Calculated properties

Crystal  Symmetry  System  Theory  Result
GaInMgTe$_{2}$Se$_{2}$  R3m, no. 160  -  r²SCAN+rVV10  formation enthalpy -0.78 eV atom⁻¹
Ga$_{2}$CdGeAs$_{4}$  I$\bar{4}$2m, no. 121  temperature: 300  Boltzmann equation in r²SCAN  directionally averaged lattice contribution to the thermal conductivity at room temperature (DFT, r2SCAN) 13.0 W/m-K; lattice thermal conductivity along the least conductive direction at room temperature (BTE, r2SCAN) 12.70 W/m-K; r2SCAN Boltzmann-transport lattice thermal conductivity anisotropy (highest/lowest direction) at room temperature 1.03; mean relative spectral width of the phonon modes at room temperature from Boltzmann transport theory at the r²SCAN level 0.81 %; off-diagonal share of the lattice thermal conductivity at room temperature from r2SCAN Boltzmann transport 0.92 %
ZnS (zinc sulfide)  F$\bar{4}$3m, no. 216  temperature: 300, grain: 20  Boltzmann equation in PET-MAD, on a structure that the potential relaxed and DFT didn't  direction-averaged κ$_{L}$ for 20 nm grains at room temperature from the phonon BTE with an MLIP 4.66 W/m-K
In$_{3}$Se$_{4}$  R$\bar{3}$m, no. 166  start: r²SCAN  G₀W₀@r²SCAN  τ$_{e}$ at 2 eV (G₀W₀) 4.4 fs; mean free path for inelastic scattering of 2 eV electrons at the G0W0 level 1.8 nm; G0W0 quasiparticle lifetime of holes 2 eV below the Fermi level 13.3 fs; hole IMFP at 2 eV (G0W0) 5.4 nm; mean free path for inelastic scattering of 5 eV electrons at the G0W0 level 1.2 nm
GaTi$_{2}$C MAX phase  P6$_{3}$/mmc, no. 194  -  r2SCAN  formation enthalpy -0.85 eV atom⁻¹
InSnTaO6  P312  -  r2SCAN  bulk modulus B 224 GPa
Co$_{2}$AgLiO$_{4}$  P6$_{3}$/mmc, no. 194  -  r²SCAN+U  bulk modulus B 174 GPa
HgCa$_{2}$Si  Fm$\bar{3}$m, no. 225  -  r2SCAN  density ρ 5.15 g/cm³; ΔE vs. competing phases 72 meV atom⁻¹; cohesive energy 2.86 eV atom⁻¹